* water-solvated [Ti(SO4)2(H2O)4] complex, pentagonal bipyramidal, singlet, ligand bound by 3 sulfuryl O; ligand, in any protonation state: sulfate: ωB97M-V/SMD//B3LYP-D4 with 12 explicit outer waters net IAO charge on the outer-sphere waters 0.39 e
* MoO3(C9H6NO)(OH)²⁻ ion in water solution, octahedral, singlet, ligand bound by 1 phenolic O and 1 ring N; ligand, in any protonation state: 8-hydroxyquinolinate: ωB97M-V/SMD//B3LYP-D4 with 12 explicit outer waters net IAO charge on the outer-sphere waters -0.62 e
* Sn(H2PO4)(H2O)4⁺ (aq), roughly square pyramidal, singlet, ligand bound by 1 phosphoryl O, protonated at phosphoryl O ×2; ligand, in any protonation state: phosphate: ωB97M-V/SMD//B3LYP-D4 with 12 explicit outer waters net IAO charge on the outer-sphere waters 0.44 e
* [Ru(C7H5O2)(H2O)5]²⁺ dissolved in water, octahedral, doublet, ligand bound by 1 carboxyl O; ligand, in any protonation state: benzoate: ωB97M-V/SMD//B3LYP-D4 with 12 explicit outer waters net IAO charge on the outer-sphere waters 0.70 e
* [Al(HP2O7)(OH)(H2O)3]⁻ dissolved in water, octahedral, singlet, ligand bound by 2 phosphoryl O, protonated at phosphoryl O; ligand, in any protonation state: pyrophosphate: ωB97M-V/SMD//B3LYP-D4 with 12 explicit outer waters net IAO charge on the outer-sphere waters -0.17 e
* Fe(NO3)(OH)(H2O)4⁺ (aq), octahedral, sextet, ligand bound by 1 O; ligand, in any protonation state: nitrate: ωB97M-V/SMD//B3LYP-D4 with 12 explicit outer waters net IAO charge on the outer-sphere waters 0.45 e
* water-solvated [Al(C3H2O4)(OH)(H2O)3] complex, octahedral, singlet, ligand bound by 2 carboxyl O; ligand, in any protonation state: malonate: ωB97M-V/SMD//B3LYP-D4 with 12 explicit outer waters net IAO charge on the outer-sphere waters 0.11 e
* In(C7H5O3)(OH)(H2O)4⁺ (aq), octahedral, singlet, ligand bound by 1 carboxyl O, protonated at phenolic O; ligand, in any protonation state: salicylate: ωB97M-V/SMD//B3LYP-D4 with 12 explicit outer waters net IAO charge on the outer-sphere waters 0.33 e
* Zn(NH2OH)(OH)(H2O)4⁺ (aq), octahedral, singlet, ligand bound by 1 amine N, protonated at O on N; ligand, in any protonation state: hydroxylamine: ωB97M-V/SMD//B3LYP-D4 with 12 explicit outer waters net IAO charge on the outer-sphere waters 0.21 e
* [Al(C3H5O3)(H2O)4]²⁺ dissolved in water, octahedral, singlet, ligand bound by 1 alcohol OH and 1 carboxyl O, protonated at coordinated alcohol O; ligand, in any protonation state: L-lactate: ωB97M-V/SMD//B3LYP-D4 with 12 explicit outer waters net IAO charge on the outer-sphere waters 0.77 e
* aqueous [In(C6H6NO6)(H2O)3], capped octahedral, singlet, ligand bound by 1 amine N and 3 carboxyl O; ligand, in any protonation state: nitrilotriacetate: ωB97M-V/SMD//B3LYP-D4 with 12 explicit outer waters net IAO charge on the outer-sphere waters -0.01 e
* aqueous [TeCl4(H2O)2], octahedral, singlet: ωB97M-V/SMD//B3LYP-D4 with 12 explicit outer waters net IAO charge on the outer-sphere waters 0.18 e